First-principles data

Q: What does r²SCAN give for KInAs2O7 (P-1)?
A: The elastic constant (C24) is 0.4 GPa, the elastic constant (C25) is 0.2 GPa, the elastic constant (C26) is -1.2 GPa, the elastic constant (C34) is 5.1 GPa, the elastic constant (C35) is 8.2 GPa and the elastic constant (C36) is -5.8 GPa.

Task: estimate the r²SCAN result for Pt₄GaSi (P4/mmm).
Answer: elastic constant (C11) 307 GPa, elastic constant (C12) 194 GPa, elastic constant (C13) 144 GPa, elastic constant (C33) 333 GPa, elastic constant (C44) 55.1 GPa and elastic constant (C66) 109 GPa

Q: What does r²SCAN give for LiScGeO4 (Pnma)?
A: The elastic constant (C11) is 191 GPa, the elastic constant (C12) is 59.1 GPa, the elastic constant (C13) is 57.4 GPa, the elastic constant (C22) is 201 GPa, the elastic constant (C23) is 52.5 GPa and the elastic constant (C33) is 209 GPa.

Q: What does r²SCAN give for Ca4Nb2O9 (P21/c)?
A: The elastic constant (C46) is -2.5 GPa.

Q: What does r²SCAN give for Ca₂(C₂O₄)Cl₂·2H₂O (C2/m)?
A: The elastic constant (C46) is 0.6 GPa.

Task: estimate the r²SCAN result for ScZr₂Cu₃Al₃ (Amm2).
Answer: elastic constant (C11) 169 GPa, elastic constant (C12) 99.8 GPa, elastic constant (C13) 98.2 GPa, elastic constant (C22) 200 GPa, elastic constant (C23) 65.1 GPa and elastic constant (C33) 210 GPa

Q: What does r²SCAN give for SrYSn₆ (P4/mmm)?
A: The elastic constant (C11) is 75.4 GPa, the elastic constant (C12) is 41.3 GPa, the elastic constant (C13) is 42.1 GPa, the elastic constant (C33) is 80.5 GPa, the elastic constant (C44) is 33.7 GPa and the elastic constant (C66) is 26.9 GPa.

Q: What does r2SCAN+rVV10 give for monoclinic MnSb₂S₄?
A: The elastic constant (C46) is -2.8 GPa.

Q: What does r²SCAN give for Nb6AuIn (Pm-3)?
A: The elastic constant (C11) is 294 GPa, the elastic constant (C12) is 120 GPa and the elastic constant (C44) is 31.1 GPa.

Q: What does r²SCAN give for Sc₃Ga₃Al₂ (Cmcm)?
A: The elastic constant (C11) is 149 GPa, the elastic constant (C12) is 76.5 GPa, the elastic constant (C13) is 51.6 GPa, the elastic constant (C22) is 146 GPa, the elastic constant (C23) is 42.8 GPa and the elastic constant (C33) is 165 GPa.

Q: What does r²SCAN give for Sc₃Ru₂Ir (P4/mmm)?
A: The elastic constant (C11) is 278 GPa, the elastic constant (C12) is 103 GPa, the elastic constant (C13) is 102 GPa, the elastic constant (C33) is 280 GPa, the elastic constant (C44) is 57.3 GPa and the elastic constant (C66) is 61.4 GPa.

Task: estimate the r2SCAN+U+rVV10 result for C₄H₆FeO₆ (P2₁2₁2₁).
Answer: elastic constant (C11) 79.0 GPa, elastic constant (C12) 30.5 GPa, elastic constant (C13) 24.0 GPa, elastic constant (C22) 48.4 GPa, elastic constant (C23) 28.8 GPa and elastic constant (C33) 42.7 GPa

Task: estimate the r²SCAN result for Zr₅NbC₆ (C2/m).
Answer: elastic constant (C11) 489 GPa, elastic constant (C12) 119 GPa, elastic constant (C13) 125 GPa, elastic constant (C22) 489 GPa, elastic constant (C23) 126 GPa and elastic constant (C33) 483 GPa

Q: What does r²SCAN give for Na₃B₃O₄(OH)₄ (Cc)?
A: The elastic constant (C44) is 19.7 GPa, the elastic constant (C55) is 31.2 GPa, the elastic constant (C66) is 21.0 GPa, the elastic constant (C15) is 10.7 GPa, the elastic constant (C25) is -5.9 GPa and the elastic constant (C35) is -1.8 GPa.

Task: estimate the r²SCAN result for ZrPdAu₂ (Pmmn).
Answer: elastic constant (C44) 68.1 GPa, elastic constant (C55) 44.7 GPa and elastic constant (C66) 40.8 GPa

Task: estimate the r²SCAN result for CaMg3Ni (Cmmm).
Answer: elastic constant (C11) 71.5 GPa, elastic constant (C12) 21.8 GPa, elastic constant (C13) 42.2 GPa, elastic constant (C22) 64.5 GPa, elastic constant (C23) 30.7 GPa and elastic constant (C33) 64.9 GPa